| formula | symmetry | case | functional | remark | result |
|---|---|---|---|---|---|
| FePt2O6 | P-31m | at 300 K | DFT (r2SCAN) | metallic, and in good metals electrons carry most of the heat; the lattice part leaves out scattering by electrons, so may be too high | κL 9.7 W m-1 K-1; κL (isotopically pure) 9.8 W m-1 K-1; lattice thermal conductivity κL for 100 nm grains 7.2 W m-1 K-1; thermal diffusivity due to phonons 3.4 mm²/s; isochoric heat capacity Cv 2.90 MJ/(m³ K); heat-capacity-weighted anharmonic phonon linewidth as a percentage of frequency 1.1 |
| BaAs2P | C2/m | at 300 K | r²SCAN+rVV10 | - | κL 2.3 W m-1 K-1; κL (isotopically pure) 2.3 W m-1 K-1; lattice thermal conductivity κL for 100 nm grains 1.6 W m-1 K-1; thermal diffusivity due to phonons 1.6 mm²/s; isochoric heat capacity Cv 1.45 MJ/(m³ K); heat-capacity-weighted anharmonic phonon linewidth as a percentage of frequency 1.6 |
| Sr3CuPtO6 | C2/c | at 300 K | DFT (r2SCAN) | - | κL 5.1 W m-1 K-1; κL (isotopically pure) 5.1 W m-1 K-1; lattice thermal conductivity κL for 100 nm grains 3.7 W m-1 K-1; thermal diffusivity due to phonons 2.1 mm²/s; isochoric heat capacity Cv 2.47 MJ/(m³ K); heat-capacity-weighted anharmonic phonon linewidth as a percentage of frequency 1.6 |
| Sr4PtO6 | R-3c | at 300 K | DFT (r2SCAN) | - | lattice thermal conductivity along the a axis 3.4 W m-1 K-1; κph ∥ b 3.4 W m-1 K-1; LTC along the c-axis 4.2 W m-1 K-1 |
| ordered Ba0.75Sr0.25Te | Cmmm | at 600 K | r²SCAN+rVV10 | - | κL 2.8 W m-1 K-1; κL (isotopically pure) 2.8 W m-1 K-1; lattice thermal conductivity κL for 100 nm grains 2.2 W m-1 K-1; thermal diffusivity due to phonons 2.8 mm²/s; isochoric heat capacity Cv 0.99 MJ/(m³ K); heat-capacity-weighted anharmonic phonon linewidth as a percentage of frequency 2.6 |
| SrMg2S3 | P-3m1 | at 600 K | DFT (r2SCAN) | - | lattice thermal conductivity along the a axis 2.0 W m-1 K-1; κph ∥ b 2.0 W m-1 K-1; LTC along the c-axis 1.7 W m-1 K-1 |
| MnInCr2O6 | P1 | at 600 K | r²SCAN+U | - | lattice thermal conductivity along the a axis 5.1 W m-1 K-1; κph ∥ b 4.8 W m-1 K-1; LTC along the c-axis 5.2 W m-1 K-1 |
| thulium orthophosphate (TmPO4) | I41/amd | at 600 K | DFT (r2SCAN) | - | κL 7.8 W m-1 K-1; κL (isotopically pure) 7.8 W m-1 K-1; lattice thermal conductivity κL for 100 nm grains 5.4 W m-1 K-1; thermal diffusivity due to phonons 2.5 mm²/s; isochoric heat capacity Cv 3.13 MJ/(m³ K); heat-capacity-weighted anharmonic phonon linewidth as a percentage of frequency 2.2 |
| Ca3MnO4 | C2/m | at 300 K | r²SCAN+U | - | lattice thermal conductivity along the a axis 5.0 W m-1 K-1; κph ∥ b 6.5 W m-1 K-1; LTC along the c-axis 4.7 W m-1 K-1 |
| AgSiF6 | P-1 | at 300 K | DFT (r2SCAN) | - | lattice thermal conductivity along the a axis 3.8 W m-1 K-1; κph ∥ b 2.6 W m-1 K-1; LTC along the c-axis 4.3 W m-1 K-1 |
| Ca2Sn3O8 | C2/m | at 300 K | DFT (r2SCAN) | - | lattice thermal conductivity along the a axis 8.2 W m-1 K-1; κph ∥ b 11 W m-1 K-1; LTC along the c-axis 13 W m-1 K-1 |
| InMoO4 | Cmmm | at 300 K | r²SCAN+U | - | κL 17 W m-1 K-1; κL (isotopically pure) 17 W m-1 K-1; lattice thermal conductivity κL for 100 nm grains 12 W m-1 K-1; thermal diffusivity due to phonons 6.5 mm²/s; isochoric heat capacity Cv 2.61 MJ/(m³ K); heat-capacity-weighted anharmonic phonon linewidth as a percentage of frequency 2.3 |
| wurtzite GaN | P63mc | at 600 K | DFT (r2SCAN) | - | κL 100 W m-1 K-1; κL (isotopically pure) 120 W m-1 K-1; lattice thermal conductivity κL for 100 nm grains 42 W m-1 K-1; thermal diffusivity due to phonons 31 mm²/s; isochoric heat capacity Cv 3.29 MJ/(m³ K); heat-capacity-weighted anharmonic phonon linewidth as a percentage of frequency 0.44 |
| AgCrTeO6 | Cc | at 600 K | DFT (r2SCAN) | - | lattice thermal conductivity along the a axis 3.6 W m-1 K-1; κph ∥ b 3.5 W m-1 K-1; LTC along the c-axis 1.6 W m-1 K-1 |
| ordered WSe0.5S1.5 | P-6m2 | at 300 K | r²SCAN+rVV10 | - | κL 100 W m-1 K-1; κL (isotopically pure) 130 W m-1 K-1; lattice thermal conductivity κL for 100 nm grains 27 W m-1 K-1; thermal diffusivity due to phonons 53 mm²/s; isochoric heat capacity Cv 1.92 MJ/(m³ K); heat-capacity-weighted anharmonic phonon linewidth as a percentage of frequency 0.15 |
| La2SF4 | R-3m | at 300 K | DFT (r2SCAN) | - | κL 3.0 W m-1 K-1; κL (isotopically pure) 3.0 W m-1 K-1; lattice thermal conductivity κL for 100 nm grains 2.4 W m-1 K-1; thermal diffusivity due to phonons 1.3 mm²/s; isochoric heat capacity Cv 2.30 MJ/(m³ K); heat-capacity-weighted anharmonic phonon linewidth as a percentage of frequency 4.0 |
| BaSnTeO6 | P312 | at 300 K | DFT (r2SCAN) | - | lattice thermal conductivity along the a axis 8.0 W m-1 K-1; κph ∥ b 8.0 W m-1 K-1; LTC along the c-axis 4.0 W m-1 K-1 |
| Ba2Ag2AsP | P-6m2 | at 600 K | r²SCAN+rVV10 | - | lattice thermal conductivity along the a axis 1.5 W m-1 K-1; κph ∥ b 1.5 W m-1 K-1; LTC along the c-axis 1.3 W m-1 K-1 |
| strontium gallium tantalate (Sr2GaTaO6) | C2/m | at 600 K | DFT (r2SCAN) | - | κL 2.6 W m-1 K-1; κL (isotopically pure) 2.6 W m-1 K-1; lattice thermal conductivity κL for 100 nm grains 2.5 W m-1 K-1; thermal diffusivity due to phonons 0.83 mm²/s; isochoric heat capacity Cv 3.17 MJ/(m³ K); heat-capacity-weighted anharmonic phonon linewidth as a percentage of frequency 7.0 |
| MgGa2SnAs4 | I-42m | at 600 K | r²SCAN+rVV10 | - | lattice thermal conductivity along the a axis 7.3 W m-1 K-1; κph ∥ b 7.3 W m-1 K-1; LTC along the c-axis 6.9 W m-1 K-1 |
| Al5As2PSe3 | Pmm2 | at 300 K | DFT (r2SCAN) | - | lattice thermal conductivity along the a axis 21 W m-1 K-1; κph ∥ b 10 W m-1 K-1; LTC along the c-axis 12 W m-1 K-1 |
| SrCaSeS | R3m | at 300 K | r²SCAN+rVV10 | - | lattice thermal conductivity along the a axis 7.5 W m-1 K-1; κph ∥ b 7.5 W m-1 K-1; LTC along the c-axis 7.0 W m-1 K-1 |
| rhombohedral lanthanum cobalt manganite | - | at 600 K | r²SCAN+U | - | κL 1.5 W m-1 K-1; κL (isotopically pure) 1.5 W m-1 K-1; lattice thermal conductivity κL for 100 nm grains 1.4 W m-1 K-1; thermal diffusivity due to phonons 0.44 mm²/s; isochoric heat capacity Cv 3.31 MJ/(m³ K); heat-capacity-weighted anharmonic phonon linewidth as a percentage of frequency 7.7 |
| BaGeB2Se6 | P1 | at 300 K | DFT (r2SCAN) | - | lattice thermal conductivity along the a axis 2.0 W m-1 K-1; κph ∥ b 1.8 W m-1 K-1; LTC along the c-axis 1.8 W m-1 K-1 |